DFT results

cluster of 2 Ta atoms on the clean β-Si3N4(0001) surface, most stable structure located, not reacted with the substrate by GGA-PBEsol (remark: the same calculation in r2SCAN+rVV10 missed its lab check; the surface is metastable, as it has a lower form; the flat form isn't level) → excess energy per atom relative to the bulk metal 0.70 eV, binding energy per atom relative to free atoms (positive = bound) 8.23 eV
4-atom Pd cluster on hydroxylated monoclinic HfO2(-111), with 2.3 terminal OH and 2.3 bridging OH per nm², most stable structure located, not reacted with the substrate by r2SCAN+rVV10 (remark: this method missed its lab check; may include a change of the surface itself; this method wrongly makes the bulk metal magnetic) → excess energy per atom relative to the bulk metal 1.59 eV
5-atom W cluster on the bare IrO2(110) surface, most stable structure located, not reacted with the substrate by RPBE (remark: the same calculation in r2SCAN+rVV10 missed its lab check; rests on an intact structure that is metastable against reacting with the surface; a cluster reacted with the surface in this method; the thin slab distorts) → excess energy per atom relative to the bulk metal 1.22 eV, binding energy per atom relative to free atoms (positive = bound) 6.44 eV, E_frag (3 + 2 atoms, fragments adsorbed) 0.77 eV
Ru_4/CH3–Si(111) (one CH3 on each top-layer Si atom), most stable structure located, not reacted with the substrate by rev-vdW-DF2 (remark: the same calculation in r2SCAN+rVV10 missed its lab check; may include a change of the surface itself; an atom lies within the surface; the lowest form lies wholly beneath the top layer; the flat form isn't level) → excess energy per atom relative to the bulk metal 0.94 eV, binding energy per atom relative to free atoms (positive = bound) 6.22 eV, E_frag (2 + 2 atoms, fragments adsorbed) 2.58 eV
Zn cluster with 6 atoms on a free-standing MoS2 single layer containing V_S at one in 16 top S sites, most stable structure located, not reacted with the substrate by rev-vdW-DF2 (remark: the same calculation in r2SCAN+rVV10 missed its lab check; a larger cell may hold a lower, longer shape) → excess energy per atom relative to the bulk metal 0.60 eV, binding energy per atom relative to free atoms (positive = bound) 0.51 eV